Q: What does r²SCAN give for the coherent twin interface on the (111) plane in germanium (space group Fd-3m) (remark: not checked against measurements)?
A: The fault energy is 35.4 mJ/m² and the fault energy before relaxation is 37.4 mJ/m².

Task: estimate the r2SCAN on r2SCAN+rVV10 geometries result for the reaction Si-O + HBr → Si-Br + H-O of one molecule with one Si-O bond in SiO2 (amorphous) (for one 1.62 Å Si–O bond selected for low product energy, attacked Si coordinated by 4 O, leaving O by 2 Si, Si–O–Si angle 143°) (remark: barely checked against measurements; a learned potential made the glass; probably about 0.2 eV too low, to judge by coupled cluster on molecules).
Answer: transition-state energy (relative to the free gas and the empty glass) 1.42 eV and activation barrier (from the molecule's lowest state beside the bond) 1.43 eV